Calculated properties

- the reaction Hf(CH3)2Cp2* + H* → Hf(CH3)Cp2* + CH4* on Hf/N-terminated HfN(100): rev-vdW-DF2 (remark: further bonds break past the saddle) Hf-C distance in the transition state (breaking bond) 3.40 Å, C-H distance in the transition state (forming bond) 1.73 Å, magnitude of the transition state's imaginary frequency (rigid slab) 1014 cm-1, net Bader charge on the adsorbate in the transition state -0.98 e, zero-point correction to the forward barrier -0.12 eV
- rutile TiO2 with 1 La for Ti and 1 Cl for O in 16 formula units, lowest arrangement found, stress-free, space group Cm, the ideal rutile cell's axes a ≤ b, single domain at 0 K and fixed strain: r²SCAN+rVV10 with PBEsol's Born charges and ε∞ (remark: this method missed its lab check; the rutile cell can't hold a distortion that may lower it; functionals disagree on whether it's polar; the cell is polar, so this may be a frozen ferroelectric's response; its symmetry isn't settled; undoped rutile TiO2 comes out much too soft) permittivity between fields of ±1 MV/cm (along b) 101, polarization induced by 1 MV/cm (along b, in the stiffer sense) 8.81 μC/cm², energy density stored at 1 MV/cm (along b, in the stiffer sense) 3.58 J/cm³, polarization induced by 1 MV/cm (along b, in the softer sense) 8.98 μC/cm², energy density stored at 1 MV/cm (along b, in the softer sense) 3.74 J/cm³
- adsorbate-free Al(111), band of the C-O stretch of CO bonded to Mo (the higher in wavenumber of 2 such; one mode per cell) at the reacting site after the step Mo(CO)6 → Mo(CO)5* + CO*, slab model with a cell area of 1.1 nm²: DFT-PBEsol (remark: such values missed their lab check in r2SCAN+rVV10; the product may have lower forms) harmonic wavenumber 2063 cm-1
- the reaction SiH3CH3* → SiH2CH3* + H* on Si-terminated CoSi2(111) precovered with 5.4 Co per nm², 1.12 nm² cell: harmonic transition-state theory on RPBE//rev-vdW-DF2 (remark: an adsorbed state may be short-lived; it may split as it lands; the saddle has no imaginary mode on a rigid slab) log10 of the forward rate constant in s⁻¹ (200 °C) 12.5, log10 of the forward rate constant in s⁻¹ (300 °C) 12.5, log10 of the forward rate constant in s⁻¹ (400 °C) 12.6
- TiAl (space group P4/mmm), L10 structure, in tension along [110], other stresses relaxed: DFT-r2SCAN (remark: past the first instability in r2SCAN) volume change (at 7.5% tensile strain) 2.8 %, volume change (at 10% tensile strain) 3.4 %, volume change (at 12.5% tensile strain) 3.8 %, volume change (at 13.9% tensile strain) 4.0 %, volume change (at 15% tensile strain) 4.1 %, volume change (at 15.6% tensile strain) 4.1 %
- CH3CHOH adsorbed on Ir(111) precovered with 1.9 hfac per nm², 1.61 nm² cell, hfac: hexafluoroacetylacetonate: rev-vdW-DF2 (remark: this method missed its lab check on clean surfaces) formation energy (against CH4(g), H2O(g) and H2(g)) 1.11 eV
- aqueous cleavage of the Si-Sb bond of SiH2(OH)-SbH2 (a cluster model of antimony-doped silicon) by OH⁻ with N(CH3)4⁺, with 3 extra waters treated explicitly, 1 mol L⁻¹ preassembled etchant, via an associative path other than the lowest path identified: PBE0-D3(BJ)/SMD//B3LYP-D4 (remark: this method missed its lab check) Gibbs energy barrier at 25 °C (largest rise from the reactants or any minimum reached first) 61.3 kJ/mol
- initially bare 4H-SiC(11-20), after adsorbing 29.8 H per nm², reaction H(g) → H(surface), 1.07 nm² cell: r²SCAN+rVV10 (remark: this method missed its lab check on metals; a rebuilt layer, which a real surface needn't reach) mean reaction energy (from zero up to this coverage) -2.98 eV
- rutile (titanium(IV) oxide), chromium on the titanium site, total magnetization (μB): 2 for q = 0, 3 for q = -1: DFT-r2SCAN (remark: depends on the cell's size; such values missed their lab check) relaxation energy (charge 0, from the geometry of charge -1) 0.71 eV, Huang Rhys factor (charge 0, from the geometry of charge -1) 18, effective phonon energy (charge 0, along the 0/-1 configuration coordinate) 29 meV, relaxation energy (charge -1, from the geometry of charge 0) 0.85 eV, Huang Rhys factor (charge -1, from the geometry of charge 0) 22, effective phonon energy (charge -1, along the 0/-1 configuration coordinate) 31 meV
- rutile GeO2 (space group P42/mnm), N on O's site next to N on O's site, charge 0, spin 1, about C2h symmetry, nucleus: O with 3 Ge at 1.86 to 1.91 Å, 2.89 Å from the atom with the most spin, mean of 4 alike: r²SCAN on HSE06 geometries (remark: in a test radical the isotropic part was over 25% off the all-electron value) isotropic ¹⁷O hyperfine coupling a 1.56 MHz, axial ¹⁷O hyperfine coupling b (A∥ = a + 2b) 0.16 MHz
- Ni(CH3N(CH3)CH2CHN(CH3)CH3) adsorbed on Ni/Si-terminated NiSi(010) (axes b < a < c): optB88-vdW//rev-vdW-DF2 (remark: the same calculation in rev-vdW-DF2 missed its lab check) formation energy (against Ni(s), CH4(g), NH3(g) and H2(g)) 3.39 eV
- Si (space group Fd-3m), interstitial Pd at the perfect screw dislocation, Burgers vector 1/2⟨110⟩, line along ⟨110⟩, core structure: glide set, reconstructed with a double period, one defect per 15.4 Å of line: HSE06 on r²SCAN geometries (remark: the same calculation in r2SCAN missed its lab check) binding energy to the dislocation (positive if they attract, Fermi level 0.22 eV above the valence band) 1.14 eV, binding energy to the dislocation (positive if they attract, Fermi level 0.95 eV above the valence band) 1.14 eV
- amorphous Ga-Zn oxide (Ga:Zn = 2:1), O atom (bonded to 3 Ga; 3.11 Å from the defect) at an O vacancy holding one H (charge +1; as H on metal; the missing O was bonded to 2 Ga and 2 Zn; nearest metals Ga at 2.2 Å, Zn at 2.4 Å, Ga at 2.4 Å, Zn at 2.6 Å and Ga at 3.5 Å): LAK on r²SCAN geometries (remark: such values missed their lab check; a learned potential made the glass; the sign means little, as η is near 1) quadrupole coupling C_Q of ¹⁷O 3.84 MHz
- zinc-blende ZnSe (space group F-43m), N on Se's site next to a vacancy of Se, charge -1, atom: Se with 4 Zn at 2.44 to 2.55 Å, 3.9 Å from the defect: DFT-r2SCAN Bader charge of Se (ground state) -0.82 e, change in the Bader charge of Se (from the perfect crystal) -0.01 e
- osmium monosilicide (space group Pm-3m, No. 221), free-standing (110) slab, 3.95 nm thick,, number of atomic layers N = 19: RPBE on rescaled r²SCAN geometries (remark: not checked against measurements) excess energy over the bulk crystal (0 K) 0.065 eV/atom, excess energy per nominal surface area (0 K) 1.59 J/m²
- clean InAs(111)B-2×2, reaction H2O(g) → OH* + H* (dissociative adsorption) at two atoms of one trimer (bare As and bare As), 1.92 nm² cell: transition-state theory on HSE06-D3(BJ)//r²SCAN+rVV10 (remark: r2SCAN+rVV10 missed its lab check on barriers) log10 of the rate of crossing the barrier in s⁻¹ (from the gas at 1 Torr, per free site, 400 °C) -7.0, log10 of the rate of crossing the barrier in s⁻¹ (from the gas at 1 Torr, per free site, 550 °C) -5.2, log10 of the rate of crossing the barrier in s⁻¹ (from the gas at 1 Torr, per free site, 700 °C) -3.9, log10 of the rate constant of crossing the barrier in s⁻¹ (from the adsorbed state, 400 °C) 0.0, log10 of the rate constant of crossing the barrier in s⁻¹ (from the adsorbed state, 550 °C) 2.0